LiTaRuSi in F-43m was studied in SCAN, where its ΔHf equals -0.6 eV atom⁻¹.
Within PET-OMat-S+D3(BJ) (machine-learned potential), Sc4In3N7 in R3m is found to have a ΔHf of -1.1 eV atom⁻¹.
Within HSE06, AuGaLiY in F4̄3m is found to have a ΔHf of -0.6 eV atom⁻¹.
Within LDA, Hf2ZrSeTe5 in P3m1 is found to have a ΔHf of -0.9 eV atom⁻¹.
MoN₂Ta in Cmc2₁ was studied in PBEsol, where its ΔHf equals -1.0 eV atom⁻¹.
Within HSE06, Ta3NbMo2 in P4/mmm is found to have a ΔHf of -0.1 eV atom⁻¹.
Within MS1, BaO₆WZr in P312 is found to have a ΔHf of -2.9 eV atom⁻¹.
Within PBEsol+D3(BJ), BaO₈Sb₂Sn in P3̄m1 is found to have a ΔHf of -1.6 eV atom⁻¹.
TiMo2Ru in Immm was studied in PBEsol, where its ΔHf equals -0.2 eV atom⁻¹.
TaNi2Al3 in P4/mmm was studied in LDA (remark: doubtful: it includes the strain energy of another functional's geometry), where its ΔHf equals -0.6 eV atom⁻¹.
Within HSE06, MoP₃TaW in Cm (remark: doubtful: it includes the strain energy of another functional's geometry) is found to have a ΔHf of -0.7 eV atom⁻¹.
Within r2SCAN, InGa6Sb5As2 in R3m is found to have a ΔHf of -0.3 eV atom⁻¹.
Within r2SCAN+rVV10, LaNiGe2Si in I4mm is found to have a ΔHf of -0.7 eV atom⁻¹.
Within TM, Co₃Ga₃HfNi₃Zr₂ in Imm2 (remark: doubtful: it includes the strain energy of another functional's geometry) is found to have a ΔHf of -0.5 eV atom⁻¹.
Within PBEsol, Zr2NbN in P63/mmc is found to have a ΔHf of -0.8 eV atom⁻¹.
Within SCAN, GeHfO₈Pb₂ in Cmm2 (remark: doubtful: it includes the strain energy of another functional's geometry) is found to have a ΔHf of -1.8 eV atom⁻¹.
MgSeSn₄Te₄ in I4mm was studied in r2SCAN, where its ΔHf equals -0.4 eV atom⁻¹.
Al₂Mo₃TaTi₄ in P4mm was studied in AM05 (remark: doubtful: it includes the strain energy of another functional's geometry), where its ΔHf equals -0.3 eV atom⁻¹.
Within BLYP, Nb₂Ru in I4/mmm is found to have a ΔHf of -0.2 eV atom⁻¹.
NiAl5 in I4/mcm was studied in HSE06 (remark: doubtful: it includes the strain energy of another functional's geometry), where its ΔHf equals -0.3 eV atom⁻¹.
Bi₂CuGa₃Se₂ in P4̄m2 was studied in r2SCAN+D4, where its ΔHf equals -0.2 eV atom⁻¹.
ZrRuCu2 in P4/mmm was studied in vdW-DF-cx, where its ΔHf equals -0.2 eV atom⁻¹.
Within PBEsol, Li₂PRbSSe₃ in Cm is found to have a ΔHf of -0.9 eV atom⁻¹.
CdPb₂S₂Se in P3m1 was studied in rev-vdW-DF2, where its ΔHf equals -0.6 eV atom⁻¹.
stannite Cu2ZnSiTe4 in I-42m was studied in LDA (remark: doubtful: it includes the strain energy of another functional's geometry), where its ΔHf equals -0.1 eV atom⁻¹.
Cd₃Ir₂Pd in Cmmm was studied in SevenNet-0 (machine-learned potential), where its ΔHf equals 0.0 eV atom⁻¹.
Hg₃Mg₅S₅Se₃ in P3m1 was studied in r2SCAN, where its ΔHf equals -1.1 eV atom⁻¹.
Ru4Ni3PdP4 in P-43m was studied in PBEsol, where its ΔHf equals -0.6 eV atom⁻¹.
AsF₅K₂O in I4mm was studied in HSE06, where its ΔHf equals -2.4 eV atom⁻¹.
Within WC, AgLu₃O₆ in P1̄ (remark: doubtful: it includes the strain energy of another functional's geometry) is found to have a ΔHf of -2.8 eV atom⁻¹.
Within LDA, Ba3Ti2Se6 in I4/mmm (remark: doubtful: it includes the strain energy of another functional's geometry) is found to have a ΔHf of -1.6 eV atom⁻¹.
Ge₃SiV₄ in R3 was studied in LDA (remark: doubtful: it includes the strain energy of another functional's geometry), where its ΔHf equals -0.4 eV atom⁻¹.